Relaxed structures from a DFT study of S on Zn's site at the Zn core of the 30° Shockley partial in ZnS (F-43m)

They can include metastable forms and reference structures, such as a clean host or a free molecule. Learned potentials proposed many of the starting structures, and made any amorphous part.

The defect in the dipole's cell (S289Zn287, charge +2), relaxed in r2SCAN:
576
Lattice="20.4859 -18.6917 0.9476 19.2474 18.6917 -1.1336 0 0 15.2456" pbc="T T T"
Zn 12.673 9.682 -0.464
Zn 25.89 9.752 -0.528
S 12.701 12.031 -0.461
S 25.889 12.067 -0.487
S 21.538 5.833 -0.368
Zn 17.098 6.577 -0.367
Zn 23.715 6.638 -0.428
S 17.094 8.914 -0.4
S 23.703 8.957 -0.443
Zn 19.294 9.708 -0.395
S 19.316 12.042 -0.377
Zn 14.917 12.8 -0.388
Zn 21.513 12.842 -0.406
Zn 21.593 3.509 -0.289
S 21.564 15.175 -0.343
Zn 17.192 15.936 -0.3
Zn 19.599 0.385 -0.098
Zn 13.007 0.356 0.035
S 22 -3.502 0.097
Zn 17.567 -2.741 0.106
Zn 24.188 -2.726 0.093
S 15.389 -3.536 0.194
S 28.792 -3.381 0.219
Zn 15.447 -5.862 0.265
Zn 28.754 -5.779 0.304
S 13.263 -6.669 0.377
Zn 11.028 -2.837 0.475
Zn 31.086 -2.732 0.542
Zn 8.843 -5.876 0.555
S 8.832 -3.56 0.631
S 35.46 -3.55 0.63
Zn 4.513 -2.709 0.735
S 11.019 -0.56 0.776
S 31.45 -0.458 0.801
S 4.629 -0.373 0.83
S 37.821 -0.416 0.759
Zn 8.948 0.417 0.819
Zn 35.644 0.363 0.808
Zn 2.45 0.415 0.9
S 35.756 2.7 0.986
S 9.29 2.717 1.148
Zn 4.829 3.534 1.069
Zn 31.494 3.514 1.116
S 31.402 5.819 1.187
Zn 7.109 6.629 1.219
S 29.082 0.677 1.429
S 29.118 2.843 1.394
Zn 11.554 3.401 1.429
S 11.551 5.765 1.399
Zn 26.996 6.683 1.358
S 13.776 8.899 1.449
S 27 8.986 1.37
Zn 24.799 12.856 1.428
S 18.23 5.819 1.545
S 24.83 5.862 1.48
Zn 13.763 6.551 1.487
Zn 20.42 6.609 1.537
S 20.405 8.937 1.509
Zn 15.984 9.682 1.502
Zn 22.596 9.735 1.469
S 16.014 12.024 1.518
S 22.606 12.061 1.494
Zn 18.22 12.817 1.534
S 16.107 2.699 1.598
S 22.707 2.722 1.631
Zn 18.295 3.49 1.627
Zn 24.854 3.55 1.555
S 18.279 15.154 1.599
Zn 20.484 15.963 1.574
S 20.698 -0.403 1.832
S 27.126 -0.246 1.779
Zn 16.366 0.381 1.838
Zn 22.857 0.402 1.799
S 14.225 -0.437 1.914
S 23.096 -15.942 2.014
S 18.677 -3.516 2.022
S 25.374 -3.427 2.029
Zn 20.863 -2.734 1.989
Zn 18.713 -15.181 2.059
S 18.766 -12.847 2.131
S 25.376 -12.818 2.099
Zn 20.971 -12.05 2.097
S 20.994 -9.712 2.122
Zn 23.198 -8.927 2.12
S 23.2 -6.579 2.09
Zn 18.742 -5.849 2.101
Zn 25.403 -5.804 2.119
Zn 14.298 -2.761 2.109
Zn 27.596 -2.74 2.079
Zn 14.38 -12.082 2.22
S 27.621 -9.709 2.176
Zn 16.572 -8.964 2.178
S 16.548 -6.635 2.171
S 29.856 -6.592 2.223
S 14.371 -9.761 2.266
Zn 29.838 -8.96 2.27
Zn 12.169 -5.951 2.308
S 12.164 -3.655 2.315
Zn 9.961 -8.964 2.396
S 9.95 -6.653 2.443
Zn 32.092 -5.891 2.393
S 32.145 -3.547 2.466
Zn 34.378 -2.773 2.545
Zn 7.771 -2.719 2.549
S 5.578 -3.511 2.63
S 7.816 -0.386 2.678
S 34.575 -0.436 2.727
Zn 32.415 0.358 2.731
Zn 38.915 0.39 2.673
S 1.365 -0.39 2.807
Zn 5.673 0.433 2.765
Zn 34.693 3.498 2.9
S 32.48 2.691 3.012
S 5.925 2.758 2.979
Zn 8.167 3.499 3.047
S 8.211 5.843 3.133
Zn 30.343 6.653 3.113
S 10.454 8.929 3.242
S 28.123 5.933 3.256
Zn 10.441 6.569 3.286
Zn 12.673 9.678 3.349
Zn 25.89 9.754 3.288
S 25.891 12.07 3.323
S 12.755 2.668 3.38
Zn 28.065 3.661 3.374
S 14.901 5.801 3.405
S 21.537 5.834 3.447
Zn 17.104 6.582 3.445
Zn 23.714 6.641 3.392
S 17.097 8.918 3.412
S 23.703 8.96 3.37
Zn 19.296 9.709 3.416
S 12.703 12.026 3.356
S 19.317 12.043 3.436
Zn 14.92 12.795 3.426
Zn 21.514 12.842 3.407
S 19.418 2.71 3.549
S 25.956 2.772 3.487
Zn 14.957 3.466 3.478
Zn 21.592 3.51 3.533
S 21.563 15.175 3.472
Zn 17.196 15.934 3.513
S 23.969 -0.394 3.733
Zn 19.597 0.387 3.734
S 11.012 -0.571 3.818
S 17.428 -0.408 3.776
Zn 13.09 0.375 3.769
Zn 26.074 0.474 3.773
Zn 22.003 -15.163 3.925
S 22.004 -3.5 3.903
Zn 17.57 -2.736 3.927
Zn 24.194 -2.727 3.929
S 19.795 -15.965 3.957
S 22.067 -12.826 3.998
Zn 17.674 -12.067 4.041
Zn 24.276 -12.043 4.006
S 24.306 -9.697 4.027
Zn 19.881 -8.95 4.028
S 19.864 -6.615 4.005
S 26.53 -6.563 4.035
Zn 22.061 -5.839 3.989
S 15.391 -3.53 4.026
S 28.767 -3.411 4.021
S 15.469 -12.868 4.11
S 17.68 -9.737 4.075
Zn 26.516 -8.925 4.072
Zn 15.446 -5.857 4.083
Zn 28.747 -5.807 4.108
Zn 13.285 -8.979 4.188
S 13.264 -6.665 4.222
Zn 11.038 -2.834 4.19
S 11.075 -9.732 4.286
Zn 8.845 -5.87 4.359
S 8.841 -3.553 4.424
S 35.465 -3.555 4.448
Zn 31.029 -2.774 4.352
Zn 4.513 -2.713 4.553
S 31.243 -0.417 4.639
S 37.824 -0.417 4.578
Zn 9.038 0.396 4.552
Zn 35.656 0.375 4.635
S 4.622 -0.377 4.674
Zn 2.445 0.415 4.729
S 35.757 2.709 4.799
Zn 4.824 3.535 4.888
Zn 31.477 3.582 4.927
Zn 29.286 0.603 4.984
S 9.312 2.699 4.952
S 31.444 5.88 4.998
Zn 7.106 6.633 5.031
S 29.262 2.85 5.169
Zn 11.566 3.4 5.233
S 11.554 5.765 5.209
Zn 27.007 6.691 5.184
S 27.007 8.995 5.184
Zn 24.806 12.862 5.241
S 24.835 5.874 5.298
Zn 13.765 6.55 5.3
S 13.776 8.899 5.263
S 20.406 8.937 5.321
Zn 15.984 9.681 5.315
Zn 22.596 9.738 5.282
S 16.015 12.022 5.332
S 22.612 12.065 5.305
Zn 18.221 12.814 5.346
S 16.094 2.696 5.412
Zn 18.287 3.483 5.442
Zn 24.85 3.565 5.392
S 18.226 5.815 5.358
Zn 20.417 6.608 5.351
S 18.278 15.151 5.412
Zn 20.482 15.96 5.387
S 22.708 2.725 5.451
S 20.715 -0.404 5.647
S 27.34 -0.364 5.595
Zn 22.87 0.404 5.635
S 14.107 -0.418 5.745
Zn 16.289 0.374 5.659
S 23.094 -15.942 5.828
S 18.69 -3.516 5.833
S 25.358 -3.473 5.844
Zn 20.875 -2.734 5.802
Zn 18.715 -15.177 5.869
S 18.763 -12.845 5.94
S 25.374 -12.818 5.913
Zn 20.969 -12.052 5.907
S 20.988 -9.715 5.932
Zn 23.192 -8.936 5.931
S 23.188 -6.592 5.901
Zn 18.753 -5.846 5.912
Zn 25.392 -5.829 5.934
Zn 14.273 -2.745 5.92
Zn 27.568 -2.735 5.888
Zn 14.411 -12.061 6.031
S 27.62 -9.708 5.985
Zn 16.589 -8.956 5.989
S 16.562 -6.63 5.98
S 29.854 -6.594 6.032
S 14.394 -9.749 6.076
Zn 29.838 -8.962 6.081
Zn 12.146 -5.865 6.122
S 12.097 -3.539 6.132
Zn 9.969 -8.95 6.205
Zn 32.087 -5.883 6.2
S 9.95 -6.636 6.253
S 32.131 -3.527 6.269
S 5.599 -3.502 6.441
Zn 34.372 -2.775 6.351
Zn 7.805 -2.727 6.358
S 7.948 -0.389 6.467
S 34.516 -0.429 6.52
Zn 38.909 0.393 6.491
S 1.351 -0.393 6.623
Zn 5.762 0.416 6.563
Zn 32.379 0.414 6.562
Zn 34.705 3.514 6.717
S 5.942 2.748 6.785
S 32.491 2.729 6.821
Zn 8.178 3.499 6.846
S 8.215 5.843 6.939
Zn 30.346 6.662 6.918
Zn 28.121 3.62 7.089
S 28.138 5.912 7.063
Zn 10.442 6.571 7.096
S 10.454 8.931 7.054
Zn 25.892 9.753 7.101
S 25.89 12.068 7.137
S 12.729 2.648 7.199
S 14.894 5.789 7.218
Zn 23.715 6.644 7.207
S 17.095 8.913 7.223
S 23.703 8.962 7.183
Zn 12.671 9.684 7.159
Zn 19.294 9.707 7.228
S 12.699 12.035 7.164
S 19.319 12.041 7.246
Zn 14.918 12.798 7.235
Zn 21.516 12.842 7.218
S 25.998 2.75 7.275
Zn 14.938 3.451 7.294
Zn 21.591 3.513 7.347
S 21.537 5.837 7.26
Zn 17.097 6.577 7.256
S 21.568 15.175 7.28
Zn 17.194 15.936 7.323
S 19.419 2.712 7.36
S 24.024 -0.394 7.534
Zn 19.601 0.388 7.533
Zn 26.161 0.444 7.492
S 17.435 -0.411 7.557
Zn 22 -15.162 7.738
S 22.007 -3.497 7.719
Zn 17.57 -2.739 7.729
Zn 24.201 -2.732 7.735
Zn 13.005 0.356 7.658
S 19.793 -15.963 7.769
S 22.064 -12.826 7.808
Zn 24.274 -12.042 7.819
S 24.304 -9.7 7.839
Zn 19.885 -8.946 7.842
S 19.865 -6.611 7.821
S 26.528 -6.576 7.848
Zn 22.063 -5.837 7.803
S 15.392 -3.531 7.816
S 28.756 -3.43 7.831
S 15.48 -12.854 7.928
Zn 17.684 -12.06 7.856
S 17.685 -9.731 7.89
Zn 26.515 -8.933 7.886
Zn 15.45 -5.857 7.886
Zn 28.743 -5.815 7.922
Zn 13.287 -8.976 7.984
S 13.266 -6.662 7.998
S 11.076 -9.722 8.097
Zn 11.028 -2.836 8.098
Zn 8.844 -5.875 8.177
Zn 31.004 -2.774 8.165
S 8.832 -3.56 8.254
S 35.46 -3.549 8.255
Zn 4.517 -2.71 8.359
S 11.018 -0.56 8.403
S 31.198 -0.403 8.447
S 37.802 -0.414 8.384
Zn 8.948 0.418 8.442
Zn 35.628 0.376 8.434
S 4.635 -0.373 8.453
Zn 2.458 0.416 8.522
S 35.759 2.707 8.611
Zn 4.831 3.533 8.691
Zn 31.476 3.592 8.742
S 9.289 2.718 8.772
S 31.445 5.89 8.81
Zn 7.11 6.625 8.842
Zn 29.268 0.619 8.939
S 29.258 2.866 8.982
S 11.55 5.767 9.022
Zn 27.015 6.671 8.983
S 27.006 8.978 8.993
Zn 11.553 3.402 9.052
S 24.841 5.857 9.102
Zn 13.762 6.551 9.11
S 13.775 8.9 9.071
S 20.404 8.94 9.133
Zn 15.984 9.681 9.125
Zn 22.595 9.739 9.093
S 16.017 12.023 9.139
S 22.607 12.064 9.118
Zn 24.801 12.856 9.053
S 16.104 2.7 9.221
Zn 18.29 3.493 9.249
Zn 24.875 3.542 9.176
S 18.227 5.821 9.169
Zn 20.417 6.613 9.161
Zn 18.222 12.815 9.155
S 18.284 15.153 9.218
Zn 20.488 15.963 9.196
S 22.72 2.721 9.253
S 27.321 -0.382 9.42
Zn 22.885 0.397 9.422
S 14.223 -0.436 9.536
S 20.716 -0.398 9.452
Zn 16.363 0.382 9.459
S 23.099 -15.942 9.636
S 18.683 -3.508 9.644
Zn 20.871 -2.729 9.612
Zn 18.717 -15.176 9.682
S 25.376 -12.82 9.721
Zn 20.972 -12.053 9.72
S 20.99 -9.716 9.745
Zn 23.194 -8.938 9.743
S 23.189 -6.595 9.713
Zn 18.749 -5.84 9.724
Zn 25.393 -5.832 9.745
S 25.36 -3.478 9.656
Zn 14.299 -2.76 9.732
Zn 27.573 -2.747 9.705
S 18.767 -12.845 9.754
Zn 14.409 -12.045 9.842
S 27.621 -9.714 9.798
Zn 16.586 -8.948 9.801
S 16.555 -6.621 9.793
S 29.853 -6.598 9.847
S 14.387 -9.731 9.888
Zn 29.838 -8.964 9.895
Zn 12.17 -5.949 9.931
S 12.165 -3.653 9.938
Zn 9.963 -8.962 10.018
Zn 32.083 -5.879 10.011
S 9.951 -6.651 10.066
S 32.123 -3.521 10.074
Zn 34.366 -2.773 10.161
Zn 7.772 -2.72 10.172
S 5.579 -3.511 10.255
S 7.817 -0.387 10.302
S 34.5 -0.425 10.324
Zn 38.924 0.393 10.284
S 1.37 -0.39 10.425
Zn 5.675 0.433 10.389
Zn 32.362 0.418 10.382
Zn 34.703 3.516 10.524
S 32.487 2.731 10.633
S 5.925 2.759 10.603
Zn 8.167 3.5 10.671
Zn 30.345 6.663 10.731
S 8.211 5.844 10.758
Zn 28.119 3.62 10.903
S 28.138 5.911 10.88
Zn 10.44 6.571 10.911
S 10.453 8.932 10.869
Zn 25.894 9.75 10.908
S 25.893 12.067 10.946
S 12.754 2.668 11.003
S 14.9 5.802 11.028
Zn 23.716 6.641 11.004
S 17.096 8.919 11.035
S 23.705 8.96 10.991
Zn 12.672 9.681 10.969
Zn 19.295 9.71 11.04
S 12.701 12.031 10.968
Zn 14.92 12.796 11.043
Zn 21.514 12.843 11.031
S 25.997 2.747 11.083
Zn 14.955 3.467 11.101
Zn 21.59 3.511 11.143
S 21.538 5.836 11.066
Zn 17.103 6.584 11.068
S 19.317 12.044 11.059
S 21.564 15.176 11.095
Zn 17.197 15.935 11.128
S 19.417 2.712 11.167
S 24.011 -0.396 11.339
Zn 19.595 0.388 11.344
Zn 26.148 0.438 11.293
S 11.012 -0.571 11.442
S 17.427 -0.407 11.394
Zn 13.09 0.376 11.391
Zn 22.006 -15.163 11.548
S 22.005 -3.499 11.527
Zn 17.572 -2.734 11.548
Zn 24.2 -2.733 11.541
S 19.799 -15.963 11.578
S 22.067 -12.826 11.621
Zn 24.277 -12.046 11.63
S 19.865 -6.612 11.629
Zn 22.062 -5.838 11.612
S 15.392 -3.527 11.649
S 15.479 -12.853 11.735
Zn 17.684 -12.06 11.667
S 17.685 -9.731 11.698
S 24.305 -9.702 11.651
Zn 19.885 -8.947 11.652
Zn 26.516 -8.933 11.697
S 26.528 -6.576 11.661
Zn 15.448 -5.854 11.707
Zn 28.744 -5.813 11.737
S 28.757 -3.431 11.652
Zn 13.287 -8.973 11.812
S 13.265 -6.659 11.846
Zn 11.039 -2.834 11.814
S 11.076 -9.721 11.913
Zn 8.846 -5.872 11.983
S 8.841 -3.555 12.048
Zn 31.008 -2.771 11.982
S 35.466 -3.553 12.055
Zn 4.514 -2.713 12.176
S 37.827 -0.416 12.176
Zn 9.038 0.396 12.177
Zn 35.663 0.383 12.212
S 4.622 -0.377 12.296
S 31.192 -0.404 12.268
Zn 2.446 0.416 12.35
S 35.762 2.712 12.416
Zn 4.825 3.535 12.512
S 9.312 2.699 12.576
Zn 31.472 3.586 12.557
S 31.442 5.883 12.622
Zn 7.107 6.634 12.657
S 29.253 2.853 12.805
S 11.554 5.765 12.833
Zn 27.011 6.68 12.788
S 27.009 8.986 12.805
Zn 29.274 0.601 12.868
Zn 11.566 3.4 12.857
S 24.836 5.869 12.907
Zn 13.764 6.551 12.922
S 13.775 8.9 12.883
S 20.405 8.937 12.944
Zn 15.983 9.683 12.937
Zn 22.596 9.737 12.902
S 22.611 12.065 12.928
Zn 24.806 12.861 12.862
S 16.094 2.696 13.035
Zn 24.852 3.558 12.961
S 18.226 5.815 12.98
Zn 20.417 6.608 12.97
S 16.012 12.025 12.951
Zn 18.218 12.816 12.968
S 18.275 15.154 13.031
Zn 20.479 15.961 13.009
S 22.707 2.724 13.055
Zn 18.287 3.483 13.062
S 27.294 -0.384 13.228
Zn 22.86 0.401 13.21
S 20.706 -0.406 13.255
Zn 16.289 0.374 13.28
Zn 20.872 -2.735 13.422
S 14.107 -0.418 13.367
S 23.095 -15.941 13.452
Zn 18.719 -15.174 13.49
S 25.375 -12.817 13.538
Zn 20.971 -12.052 13.531
S 23.188 -6.594 13.525
Zn 18.752 -5.847 13.535
S 18.688 -3.517 13.456
S 25.357 -3.477 13.468
Zn 14.272 -2.745 13.543
Zn 27.571 -2.741 13.522
S 18.766 -12.843 13.566
S 20.989 -9.715 13.557
S 27.62 -9.706 13.613
Zn 16.589 -8.956 13.612
Zn 23.193 -8.937 13.553
S 16.561 -6.631 13.604
Zn 25.392 -5.83 13.555
Zn 14.41 -12.061 13.653
S 14.393 -9.748 13.7
Zn 29.837 -8.957 13.709
S 29.854 -6.589 13.663
Zn 12.145 -5.867 13.747
Zn 9.968 -8.953 13.831
Zn 32.091 -5.886 13.818
S 12.097 -3.54 13.756
S 9.949 -6.638 13.879
S 32.144 -3.538 13.871
Zn 34.381 -2.773 13.965
Zn 7.804 -2.728 13.981
S 5.598 -3.502 14.065
S 7.946 -0.389 14.09
S 34.589 -0.434 14.101
Zn 38.905 0.393 14.102
S 1.349 -0.392 14.241
Zn 5.76 0.416 14.187
Zn 32.446 0.37 14.173
Zn 34.703 3.506 14.337
S 5.942 2.748 14.41
S 32.491 2.704 14.429
Zn 8.178 3.499 14.471
Zn 30.339 6.651 14.538
S 8.215 5.843 14.563
Zn 28.075 3.63 14.661
S 28.125 5.914 14.694
Zn 10.443 6.571 14.72
S 10.455 8.931 14.678
S 12.731 2.648 14.822
S 14.895 5.79 14.84
S 25.957 2.774 14.879
Zn 14.94 3.451 14.918
Zn 26.061 0.473 15.014
S 19.42 2.709 14.979
S 23.955 -0.396 15.14
S 17.433 -0.414 15.178
S 19.793 -15.963 15.39
Zn 22 -15.16 15.361
S 22.067 -12.824 15.433
Zn 24.276 -12.037 15.442
S 19.863 -6.615 15.444
Zn 22.06 -5.84 15.425
Zn 17.678 -12.065 15.481
S 17.681 -9.735 15.514
S 24.309 -9.692 15.463
Zn 19.882 -8.949 15.466
Zn 26.52 -8.918 15.511
S 26.538 -6.555 15.474
S 15.472 -12.862 15.552
Zn 13.284 -8.983 15.608
S 11.074 -9.734 15.724
